DFT results

crystal, space group, method, remark, energy of formation [eV per atom], lab value
antiperovskite AlLa₃C, -, LAK, -, -0.3, -
CdAlGeN3, P21, SevenNet-l3i5 (machine-learned potential), -, -0.5, -
Cd₄SSe₂Te, "P-4m2, tetragonal", GGA-PBEsol, -, -0.5, -
langasite-type Ca₃Ga₃Si₂TaO₁₄, -, HSE, -, -2.8, -
BeAg2SiS4, I-42m, MACE-MPA-0 (machine-learned potential), -, -0.5, -
Mo₆N, "P-31m, trigonal", HSE, -, 0.1, -
Rb₃P (trirubidium phosphide), "P6₃/mmc, hexagonal", LDA, -, -0.2, -
AuLa₃N₃, "P4/mmm, tetragonal", vdW-DF, -, -1.4, -
BaGeP₂S₈, "C2/m, monoclinic", HSE, -, -0.5, -
HgNa₂Te₂, "I4/mmm, tetragonal", r²SCAN, -, -0.7, -
Mo3S4Se2, Cm, vdW-DF-cx, doubtful: it includes the strain energy of another functional's geometry, -0.8, -
AgCuZr₄, "P4/mmm, tetragonal", MACE-MPA-0 (machine-learned potential), -, -0.1, -
InPtSi, "F-43m, cubic", vdW-DF-cx, -, -0.3, -
SnCdAsSb, "R3m, rhombohedral", BEEF-vdW, -, -0.1, -
Pd₃SeS₅, "P3m1, trigonal", r²SCAN, doubtful: it includes the strain energy of another functional's geometry, -0.3, -
NiFeHfSi₂, "I-4m2, tetragonal", RPA@r2SCAN, -, -0.6, -
VTa₅Se₄, "Cmmm, orthorhombic", LDA, doubtful: it includes the strain energy of another functional's geometry, -0.5, -
BiSnIn₅Sb₂Te, "P1, triclinic", BEEF-vdW, -, -0.1, -
VCa₂O₃, "Immm, orthorhombic", HSE, -, -2.8, -
NbW2Si6, C222, PET-MAD-S 1.6 (machine-learned potential), -, -0.3, -
ScSbGa2O6, Pcc2, MACE-MPA-0+D3(BJ) (machine-learned potential), -, -2.3, -
Y₂InSc₂N₅, "I4mm, tetragonal", HSE, -, -1.4, -
AgAuPtY, "I-4m2, tetragonal", HSE, -, -0.7, -
ZnAu2GeS2Se2, C2, GGA-PBEsol, -, -0.3, -
ZnSiN2, R-3m, PET-MAD-S 1.6 (machine-learned potential), -, -0.5, -
CuPtAsS₂, "Cmc2₁, orthorhombic", PET-OMat-S (machine-learned potential), -, -0.4, -
BaCuSn3, I4mm, r2SCAN+rVV10, -, -0.5, -
CdCa₂I₂Br₄, "C2/m, monoclinic", rVV10, -, -1.8, -
AlReSi, "I4mm, tetragonal", GGA-PBEsol, -, -0.5, -
Ti₂CO, "P4/mmm, tetragonal", HSE, -, -1.8, -
PbB₂SiO₆, "R-3, rhombohedral", RPA@r2SCAN, -, -2.4, -
Al₂Te₃ (aluminium telluride), "I4₁md, tetragonal", LDA, doubtful: it includes the strain energy of another functional's geometry, -0.4, "Al2Te3 (phase not stated): formation enthalpy -78 kcal/mol (298 K, combustion microbomb calorimetry)"